Calculated properties

1. ordered Hf0.5Zr0.5O2 (Pc, no. 7), O interstitial (O_i), polar orthorhombic phase, Hf and Zr in alternate (001) planes, charge +1, spin 1/2, about C1 symmetry, nucleus: O with 2 Hf at 2.06 to 2.10 Å and 1 Zr at 2.19 Å, 3.4 Å from the atom with the most spin: r²SCAN on HSE06 geometries (remark: this charge is never the stable one; in a test radical the isotropic part was over 25% off the all-electron value) ¹⁷O isotropic hyperfine coupling constant -6.43 MHz, ¹⁷O anisotropic HFCC A_aniso (A∥ = A_iso + 2A_aniso) -5.24 MHz
2. Dy:HfO2 in the antipolar Pbca phase, 18.8 cation% Dy, with compensating V_O on 4.69% of O sites, zero stress, one Hf26Dy6O61 special quasirandom structure (SQS): HSE06 on r²SCAN+rVV10 geometries (remark: not checked against measurements; the polar phase is strongly distorted; a more distorted form of the stress-free antipolar phase is lower; 4f levels left out) HOMO energy relative to the polar Pca2_1 phase, anion-aligned -0.13 eV, conduction-band offset relative to the polar Pca21 phase (anion-aligned) -0.08 eV
3. a-InGaZnO (In:Ga:Zn = 2:2:1), Ga atom (bonded to 4 O; 3.73 Å from the defect) at interstitial H (charge -1; as H on metal; nearest metals In at 1.8 Å, Ga at 2.7 Å, In at 2.9 Å, Ga at 3.3 Å and Ga at 3.7 Å): r2SCAN (remark: such values missed their lab check; a learned potential made the glass; usually not the lowest form at this charge; includes a lasting rearrangement of the glass) ⁷¹Ga quadrupole coupling C_Q (eQV_zz/h) 9.1 MHz, electric-field-gradient (EFG) asymmetry η 0.51
4. SiHI* → SiI* + H* on the Si-terminated C54-TiSi2(111) surface: rev-vdW-DF2 (remark: this method missed its lab check) activation barrier relative to the adsorbed reactant 0.51 eV
5. dissociative attachment process e + AuCl(PF3) → Cl⁻ + Au(PF3) in the gas phase: ωB97M-V//ωB97X-D3(BJ) (remark: not checked against measurements) reaction threshold energy from thermochemistry at 0 K 0.94 eV
6. low-density amorphous InGaZnO4 (5.24 g/cm³) with one O atom replaced by F, mean over sites, Fermi level at the conduction band minimum, against ½F2 and ½O2: r2SCAN (remark: a learned potential made the glass; not checked against measurements) energy required to form the defect in charge state +1 -0.88 eV
7. α-cristobalite SiO2(101) with 4.9 single Si-OH groups per nm², reaction O-Zr(C5H5)(NMe2)2* → O-ZrH(C5H5)(NMe2)* + MeN=CH2 (β-hydride elimination; following O-H* + ZrCp(NMe2)3 → O-Zr(C5H5)(NMe2)2* + HNMe2; the grafted Zr is bonded to one O of the surface), surface cell area 1.63 nm²: ωB97M-V//r²SCAN+rVV10 with a CCSD(T) cluster correction (remark: not checked against measurements) barrier height 2.02 eV, ΔE‡_rev (adsorbed products) 0.35 eV, overall reaction barrier, maximum energy rise from any state to a subsequent state, including product desorption 2.33 eV
8. clean Ru(0001), Si atom (in C4H10NSi; bonded to H and N, and to 3 Ru of the surface) of reacted SiH3(NEt2) (split into C4H10NSi (on Ru) and 3 × H (on Ru)), adsorbate coverage of 0.99 per nm²: r²SCAN ΔSCF on r²SCAN+rVV10 geometries (remark: its lab check passed, but had no case like this; other products may be lower) Si 2p3/2 XPS peak position on a Fermi-referenced binding-energy scale calibrated with one measured line 99.30 eV
9. gaseous GeCl3(StBu), name: (tert-butanethiolato)trichlorogermane: binary-encounter-Bethe (BEB) theory on Hartree-Fock orbitals with an ωB97M-V threshold (remark: not checked against measurements) electron-impact TICS at 70 eV 25.0 Å², electron-impact TICS at 100 eV 24.1 Å², electron-impact TICS at 200 eV 18.8 Å², electron-impact TICS at 500 eV 10.8 Å², electron-impact TICS at 1000 eV 6.50 Å²
10. the reaction SiCl3CH2CHCH2* → CH2CHCH2* + SiCl3* on Si-terminated NiSi2(111): rev-vdW-DF2 (remark: this method missed its lab check) activation barrier relative to the adsorbed reactant 1.39 eV, TS energy vs. gas-phase reactant 0.23 eV
11. diamond cubic Si, Zn substitutional (Zn_Si), neutral defect with 2 unpaired electrons: r2SCAN (remark: rough, as its electronic state depends on the k-points) Zn displacement from the ideal lattice site 0.06 Å
12. bare W(110), reaction [C5H4N]* + HfCp2Me2 → Me* + [C5H4N]Hf(C5H5)2Me* (HfCp2Me2 = bis(cyclopentadienyl)dimethylhafnium) at a full inhibitor layer of pyridine (bound by pyridine → C5H4N* + ½ H2; 4.7 per nm²), less one molecule per cell,, 1.48 nm² cell, gas at 10 Pa: transition-state theory on r²SCAN+rVV10 (remark: not checked against measurements; from a constrained structure, not a true saddle; with estimated vibrations) Arrhenius activation energy referenced to the adsorbed state at 250 °C 1.60 eV, log10(A / s⁻¹) for the reaction from the adsorbed state at 250 °C 10.0, log10 of the first-order rate constant for reaction of the adsorbed species, in s⁻¹, at 250 °C -5.4, log10 of the reverse rate constant in s⁻¹ at 250 °C 1.1, log10 of the forward rate per site in s⁻¹ at 250 °C, ignoring the reverse reaction -8.1